{"compound": "TaTiO4", "space_group": "No. 13", "method": "optPBE-vdW", "magnetic moment per atom [Bohr magnetons per atom]": 0.17}
{"compound": "SnCoIrMn", "space_group": "No. 216", "method": "WC", "magnetic moment per atom [Bohr magnetons per atom]": 1.25}
{"compound": "Fe3Ge5Se2Te6", "space_group": "Cm", "method": "GGA-PBEsol", "magnetic moment per atom [Bohr magnetons per atom]": 0.33}
{"compound": "Mn3Si2Te6", "space_group": "P-31c", "system": "at 6 GPa", "method": "r²SCAN", "remark": "not the ground state", "magnetic moment per atom [Bohr magnetons per atom]": 1.02}